## Sb2SeS2 (C2)
r²SCAN+rVV10 results
volume: 26.5 Å³ per atom

## YNbO4 (P2/c)
PBEsol, quasi-harmonic to first order results
mean linear thermal expansion at 300 K by PBEsol: 7.6 10⁻⁶/K
mean linear thermal expansion from 300 to 1000 K by PBEsol: 8.9 10⁻⁶/K
mean Grüneisen parameter at 300 K by PBEsol: 1.34
thermal pressure coefficient at 300 K by PBEsol: 3.49 MPa/K

## RbCl2 (I4/mmm)
HSE06 results
computed least direct gap: 3.50 eV

## TaTcO4Cl4 (Cmm2)
r²SCAN+rVV10 results
computed excess of a free layer's least direct gap over its band gap: 0.03 eV
depth of a free layer's highest filled level below the vacuum's: 8.35 eV
step in the vacuum level across a free layer: 0.00 eV
computed excess of a free layer's band gap over the crystal's: 0.16 eV
net moment of a free layer: 0 μB per nm²

## chalcopyrite AuInS2
HSE06 results
computed band gap: 0.31 eV

## Sr5SnBr6 (C2/m)
r²SCAN+rVV10 results
remark: the crystal is unstable
energy to give off solid Br: 3.49 eV per Br atom

## Pu3Ru (Pnma)
PBE results
largest atomic moment: 4.92 μB
magnetisation: 1.96 T
size of the spin polarisation at Fermi level: 83 %
lead of parallel spins over the best other order: 1 meV per magnetic atom

## Li2FeAlO4 (C222_1)
r²SCAN+U results
formation energy: -2.45 eV per atom

## LuFe2Ga8 (I4/mmm)
r²SCAN results
formation energy: -0.04 eV per atom

## LiMnGaF6 (P4_2nm)
r²SCAN+U results
remark: the magnetic order is undecided
magnetic moment: 0.56 μB per atom

## U5CN3 (P3m1)
r²SCAN results
largest atomic moment: 1.59 μB
magnetisation: 0.16 T
size of the spin polarisation at Fermi level: 21 %
lead of parallel spins over the best other order: -10 meV per magnetic atom

## NaAlSi (P4/nmm)
PBE results
formation energy: -0.10 eV per atom

## Ti2VSi4Sb2 (Cmcm)
PBE results
magnetic moment: 0.00 μB per atom

## LuWO4Cl (P-1)
HSE06 results
computed least direct gap: 5.06 eV

## BaGa2O4 (barium gallate) (P6_322)
r²SCAN results
magnetic moment: 0.00 μB per atom

## RbFe2N2 (I4/mmm)
r²SCAN results
volume: 14.5 Å³ per atom

## Lu2TaN3I2 (R3m)
r²SCAN+rVV10 results
magnetic moment: 0.00 μB per atom

## Mg2ZnBeTe4 (I-4)
r²SCAN+rVV10 results
density: 4.53 g/cm³
energy above competing phases: 28 meV/atom
cohesive energy: 3.14 eV/atom

## La2NH3 (P-3m1)
HSEsol results
computed least direct gap: 1.78 eV
density: 6.37 g/cm³
energy above competing phases: -40 meV/atom

## K2OsO4 (potassium osmate(VI)) (P-62m)
r²SCAN results
magnetic moment: 0.29 μB per atom

## Mn2OF2 (Cc)
r²SCAN+U results
largest altermagnetic splitting: 0.34 eV
mean altermagnetic splitting: 0.098 eV
lead of the best altermagnetic order over the best other: 8.9 meV per magnetic atom

## CoO (cobalt monoxide) (P6_3/mmc)
r²SCAN+U+rVV10 results
density: 6.48 g/cm³
experiment: CoO (Fm-3m): density = 6.47 g/cm³ (293 K)

## HfSeS (R-3m)
r²SCAN+rVV10 results
volume: 24.3 Å³ per atom

## MnCuGe (P63mc)
r²SCAN results
magnetic moment: 1.31 μB per atom